Calculated properties

* In3AlGa2N6 in Cm: PET-OMAD-S (machine-learned potential) bulk modulus K 152 GPa
* Ba2GeSi in Amm2: GGA-PBEsol density of states within about 0.4 eV of the Fermi energy 0.439 states/eV per atom
* tetragonal GdLaPd2Sb4 in P4mm: GGA-PBE density of states within about 0.4 eV of the Fermi energy 0.686 states/eV per atom, spin polarisation near the Fermi level -14.68 %, maximum local spin moment 6.762 μB
* Co3Ge2 in P-6m2, (11-20) surface, 7.8 Å film: GGA-PBEsol density of states within about 0.2 eV of the Fermi energy 1.100 states/eV per atom, spin polarisation near the Fermi level -38.36 %, maximum local spin moment 0.963 μB
* HfGeO4 in P2/c: MACE-MPA-0 (machine-learned potential) VRH shear modulus G 56.30 GPa, VRH Young's modulus 151.7 GPa, ω_max(Γ) of the simulation cell 783.8 1/cm, polycrystalline Poisson's ratio ν (Hill average) 0.347, longitudinal wave velocity of the polycrystalline aggregate 5.854 km/s, transverse sound velocity vt of the polycrystalline aggregate 2.834 km/s
* (010) monoclinic AgCuO2 surface in C2/m, d_slab = 7.1 Å: DFT-LDA (remark: doubtful: it includes the strain energy of another functional's geometry) surface energy σ 1.81 J m-2
* monoclinic Sn2Si3GeN8 in Pm, neutral N monovacancy (site 3 of 8), 28-site supercell, all Δμ = 0 relative to the elemental phases: PET-OMat-S (machine-learned potential) E_f 2.97 eV
* (010) orthorhombic AlGaPAs surface in Pmc2_1, d_slab = 13.6 Å: HSE06@PBE calculated Eg^dir 1.937 eV